Crystal, Case, Method, Remark, Result
short-circuited TaN(111)/Pca2_1-Hf0.5Zr0.5O2(001)/TaN(111) heterostructure with each electrode terminated by its Ta plane, "8 cation planes thick, ordered alloy, rock-salt TaN strained to fit the film, abrupt single-domain model, polarization counted from cubic fluorite, with 1 O added for each outermost cation at its top interface, at the top electrode", PBEsol on r2SCAN+rVV10 geometries, the same calculation in r2SCAN+rVV10 missed its lab check; an electrode reconstructed; includes any change in the interface's bonding, change in the electron barrier on polarization switching (pointing away from the electrode minus toward it) 0.08 eV
short-circuited Ru(0001)/Hf0.5Zr0.5O2(111)/Ru(0001) capacitor with a polar Pca2_1 film, "6 cation planes thick, ordered alloy, hcp Ru strained to fit the film, abrupt single-domain model, polarization counted from cubic fluorite, with Nb in place of the metal of the electrode's first plane at its top interface, at the bottom electrode", RPBE on r2SCAN+rVV10 geometries, the same calculation in r2SCAN+rVV10 missed its lab check; includes any change in the interface's bonding, change in the electron barrier on polarization switching (pointing away from the electrode minus toward it) -0.22 eV
short-circuited Pt(111)/wurtzite Al0.67Sc0.33N(0001)/Pt(111) capacitor, "8 cation planes thick, ordered alloy with zigzag chains of the rarer cation, fcc Pt strained to fit the film, abrupt single-domain model, with Ru in place of the metal of the electrode's first plane at its top interface, at the bottom electrode", TASK on r2SCAN+rVV10 geometries, the same calculation in r2SCAN+rVV10 missed its lab check; an electrode reconstructed; includes any change in the interface's bonding, change in the electron barrier on polarization switching (pointing away from the electrode minus toward it) -0.44 eV
shorted capacitor of polar (Pca21) Hf0.5Zr0.5O2 (001) on Ti-ended TiN(111) and under Mo(110), "8 cation planes thick, ordered alloy, rock-salt TiN and bcc Mo strained to fit the film, abrupt single-domain model, polarization counted from cubic fluorite, at the top electrode", r2SCAN+rVV10, this method missed its lab check; includes any change in the interface's bonding, change in the electron barrier on polarization switching (pointing away from the electrode minus toward it) -0.14 eV; effective screening length -0.012 Å
polar o-phase (Pca21) Hf0.5Zr0.5O2 (111) layer between two grounded Rh (111) contacts, "6 cation planes thick, ordered alloy, fcc Rh strained to fit the film, abrupt single-domain model, polarization counted from cubic fluorite, with 1/2 O added and 1/2 H added for each outermost cation at its top interface, at the top electrode", PBEsol with a finer k-mesh on r2SCAN+rVV10 geometries, the same calculation in r2SCAN+rVV10 missed its lab check; includes any change in the interface's bonding, change in the electron barrier on polarization switching (pointing away from the electrode minus toward it) -0.21 eV
short-circuited TiN(111)/Pca2_1-ZrO2(001)/TiN(111) heterostructure with each electrode terminated by its Ti plane, "8 cation planes thick, rock-salt TiN strained to fit the film, abrupt single-domain model, polarization counted from cubic fluorite, with 1/2 O removed for each outermost cation at its top interface, at the bottom electrode", TASK on r2SCAN+rVV10 geometries, "the same calculation in r2SCAN+rVV10 missed its lab check; a band edge is near the Fermi level in r2SCAN+rVV10, so carriers may spill into the film; electrons in the film probably pin an interface's barrier; includes any change in the interface's bonding", change in the electron barrier on polarization switching (pointing away from the electrode minus toward it) 0.35 eV
a shorted capacitor of polar (Pca21) Hf0.5Zr0.5O2 (001) between Ti-ended TiN(111) electrodes, "8 cation planes thick, ordered alloy, rock-salt TiN strained to fit the film, abrupt single-domain model, polarization counted from cubic fluorite, with 1/2 O added for each outermost cation at its top interface, at the bottom electrode", r2SCAN+rVV10, this method missed its lab check; electrons in the film probably pin an interface's barrier; includes any change in the interface's bonding, change in the electron barrier on polarization switching (pointing away from the electrode minus toward it) 0.48 eV
short-circuited Rh(001)/PbZr0.5Ti0.5O3(001)/Rh(001) capacitor with a tetragonal P4mm film, "17 cation planes, PbO-ended, ordered alloy, face-centred cubic Rh adopting the film's in-plane lattice, monodomain", LDA on r2SCAN+rVV10 geometries, the same calculation in r2SCAN+rVV10 missed its lab check; the electrode is strained by up to 6.0%; an interface reacted; includes any change in the interface's bonding, change in the electron barrier on polarization switching (pointing away from the electrode minus toward it) -0.02 eV
short-circuited Mo(110)/Hf0.5Zr0.5O2(001)/Mo(110) capacitor with a polar Pca2_1 film, "8 cation planes thick, ordered alloy, bcc Mo strained to fit the film, abrupt single-domain model, polarization counted from cubic fluorite, with Sr in place of all the outermost cations and 1 O removed for each outermost cation at its top interface, at the top electrode", RPBE on r2SCAN+rVV10 geometries, the same calculation in r2SCAN+rVV10 missed its lab check; includes any change in the interface's bonding, change in the electron barrier on polarization switching (pointing away from the electrode minus toward it) -0.38 eV
a shorted capacitor of tetragonal (P4mm) PbZr0.5Ti0.5O3 (001) between TiC(001) electrodes, "16 cation planes thick, ending in (Zr,Ti)O2 below and PbO above, ordered alloy, rock-salt TiC strained to fit the film, abrupt single-domain model, at the top electrode", LDA on r2SCAN+rVV10 geometries, "the same calculation in r2SCAN+rVV10 missed its lab check; the electrode is strained by up to 7.7%; carriers spilled into the film in r2SCAN+rVV10, so barriers and fields reflect a pinned band edge, not the interface; includes any change in the interface's bonding", change in the electron barrier on polarization switching (pointing away from the electrode minus toward it) 1.47 eV
shorted thin-film capacitor of wurtzite-structured ZnO(0001) with N-terminated VN(111) as top and bottom electrodes, "8 cation layers, mismatch taken up by straining the rock-salt VN, abrupt interfaces, no domain walls", spin-polarized r2SCAN+rVV10 on geometries relaxed without spin, "the same calculation in r2SCAN+rVV10 missed its lab check; an electrode reconstructed; a band edge is near the Fermi level in r2SCAN+rVV10, so carriers may spill into the film; includes any change in the interface's bonding", change in the electron barrier on polarization switching (pointing away from the electrode minus toward it) 0.70 eV
short-circuited W(110)/HfO2(001)/W(110) capacitor with a polar Pca2_1 film, "8 cation planes thick, bcc W strained to fit the film, abrupt single-domain model, polarization counted from cubic fluorite, with 1/2 N added for each outermost cation at its top interface, at the top electrode", RPBE on r2SCAN+rVV10 geometries, the same calculation in r2SCAN+rVV10 missed its lab check; includes any change in the interface's bonding, change in the electron barrier on polarization switching (pointing away from the electrode minus toward it) -0.04 eV
short-circuited W(110)/Hf0.5Zr0.5O2(001)/W(110) capacitor with a polar Pca2_1 film, "8 cation planes thick, ordered alloy, bcc W strained to fit the film, single domain, polarization counted from cubic fluorite, with Ge in place of all the outermost cations at its top interface, at the top electrode", PBEsol on r2SCAN+rVV10 geometries, the same calculation in r2SCAN+rVV10 missed its lab check; an interface reacted; includes any change in the interface's bonding, change in the electron barrier on polarization switching (pointing away from the electrode minus toward it) 1.20 eV
shorted capacitor of polar (Pca21) Hf0.5Zr0.5O2 (001) on Ti-ended TiN(111) and under Al(111), "8 cation planes thick, ordered alloy, rock-salt TiN and fcc Al strained to fit the film, abrupt single-domain model, polarization counted from cubic fluorite, at the top electrode", PBEsol on r2SCAN+rVV10 geometries, the same calculation in r2SCAN+rVV10 missed its lab check; the top electrode is strained by up to 6.9%; an electrode reconstructed; includes any change in the interface's bonding, change in the electron barrier on polarization switching (pointing away from the electrode minus toward it) -0.42 eV
a shorted capacitor of wurtzite Zn0.67Mg0.33O (0001) between N-ended WN(0001) electrodes, "8 cation planes thick, ordered alloy with zigzag chains of the rarer cation, NiAs-type WN strained to fit the film, abrupt single-domain model", PBEsol with a finer k-mesh on r2SCAN+rVV10 geometries, "the same calculation in r2SCAN+rVV10 missed its lab check; an electrode reconstructed; carriers spilled into the film in r2SCAN+rVV10, so barriers and fields reflect a pinned band edge, not the interface; includes any change in the interface's bonding", change in the electron barrier on polarization switching (pointing away from the electrode minus toward it) 0.59 eV
short-circuited Ru(0001)/ZrO2(111)/Ru(0001) capacitor with a polar Pca2_1 film, "6 cation planes thick, hcp Ru strained to fit the film, abrupt single-domain model, polarization counted from cubic fluorite, with 1/2 N added for each outermost cation at its top interface, at the top electrode", r2SCAN+rVV10, this method missed its lab check; includes any change in the interface's bonding, change in the electron barrier on polarization switching (pointing away from the electrode minus toward it) -0.13 eV; effective screening length -0.016 Å
short-circuited TiC(111)/Pca2_1-Hf0.5Zr0.5O2(001)/TiC(111) heterostructure with each electrode terminated by its C plane, "8 cation planes thick, ordered alloy, rock-salt TiC strained to fit the film, single domain, polarization counted from cubic fluorite", LDA on r2SCAN+rVV10 geometries, the same calculation in r2SCAN+rVV10 missed its lab check; an electrode reconstructed; an interface reacted; includes any change in the interface's bonding, change in the electron barrier on polarization switching (pointing away from the electrode minus toward it) -0.47 eV